Computed values

When an ordered monolayer of the thiol C4H10S (R-SH → RS* + ½ H2, R = butyl) on bare β-Mo2N(001) (5.54 molecules per nm², 1 per cell) is calculated with r²SCAN+rVV10 on rev-vdW-DF2 geometries (remark: not checked against measurements; r2SCAN+rVV10's magnetism here may be an artefact; the uncoated surface has a lower, rebuilt form), the reaction energy per molecule relative to the uncoated surface and gas-phase molecules (negative = favorable) is -2.39 eV.

We ran r²SCAN ΔSCF on r²SCAN+rVV10 geometries on an N atom (in C8H20N2Si; bonded to H, C and Si, and to Ir of the surface) of reacted SiH2(NHtBu)2 (split into C8H20N2Si (on Ir) and 2 × H (on Ir)) on bare Ir(111) surface (adsorbate coverage of 0.63 per nm²) (remark: not checked against measurements; other products may be lower) and found that its core-level N 1s binding-energy shift (relative to N bonded to H, C and Si in gaseous SiH2(NHtBu)2, after adding the adsorbate-free surface's work function) is 0.37 eV, its initial-state part of the N 1s shift (relative to N bonded to H, C and Si in gaseous SiH2(NHtBu)2, after adding the adsorbate-free surface's work function) is 3.18 eV and its final-state (screening) part of the N 1s shift (relative to N bonded to H, C and Si in gaseous SiH2(NHtBu)2, after adding the adsorbate-free surface's work function) is -2.81 eV.

When Si on C's site near the interface of nitrided SiO2 on the polar faces of 4H-SiC (0.4 Å into the 4H-SiC from interface 2, the C face, (000-1), of 4H-SiC against nitrided SiO2, at a site bonded to 1 O + 3 Si, Fermi level at the VBM of 4H-SiC, against Si and graphite) is calculated with DFT (r2SCAN) (remark: one site in one model; not checked against measurements), the formation energy (q = +1) is 0.27 eV and the formation energy (q = 0) is 0.23 eV.

When a vacancy of O in wurtzite BeO (P63mc) (net spin 0 μB at charge 0 and 1 μB at charge -1) is calculated with DD-r²SCAN (remark: one charge is never the lowest (negative U); such values missed their lab check), the vertical transition energy for radiative electron capture, initial charge state 0 is 0.33 eV, the vertical excitation energy from the defect level to the CBM, initial charge state -1 is 3.63 eV, the photon energy of vertical emission on hole capture at charge -1, if radiative is 8.08 eV and the vertical absorption energy for exciting a valence band electron to the defect at charge 0 is 11.38 eV.

When Ge on Si's site next to interstitial Cu in alpha-quartz SiO2 (P3221) (charge +2, spin 1/2, about C1 symmetry, nucleus: Ge with 4 O at 1.68 to 1.81 Å, part of the defect, 2.84 Å from the atom with the most spin) is calculated with DD-PBE0 on HSE06 geometries, the ⁷³Ge quadrupolar coupling constant is -55.2 MHz and the ∫(ρ↑ − ρ↓) dV over the atom's Voronoi cell is 0.000 electrons.

We ran DFT (r2SCAN) on an N dangling bond (backed by two Si) with S in place of the N near the interface of SiO2 on Si3N4 (in the amorphous Si3N4, 4.4 Å away from interface 1) (remark: one site in one model; shallow levels aren't counted) and found that its stable charge q between the valence and conduction band edges of a-Si3N4 is 0.00 e.

When the metathesis reaction VCl4 + Si2H6 → VHCl3 + SiH3SiH2Cl in the gas phase is calculated with PBE0-D3(BJ)//ωB97X-D3(BJ) (remark: not checked against measurements), the doublet TS enthalpy relative to isolated reactants (T = 298 K) is 91.6 kJ/mol.

We ran DFT (r2SCAN) on I_i migration in TiSi (Pnma) (at rest I takes a site of Si and pushes that atom out, at the highest saddle for diffusion along [100], I next to 6 Ti and 3 Si, host Si/Ti displaced off the lattice sites) and found that its partial charge on iodine from Bader analysis is -0.79 e and its V_Bader(I) is 23.4 Å³.